| compound | symmetry | system | theory | result |
|---|---|---|---|---|
| calcium tellurate | #60 | S_O center (next to 2 Te), 1 in 32 | SevenNet-l3i5+D3(BJ) (machine-learned potential) | substitution energy 2.62 eV |
| Cd4FeOSe4 | #82 | (100) surface, 4.5 Å film | DFT (LDA) | net moment 0.41 μB/atom |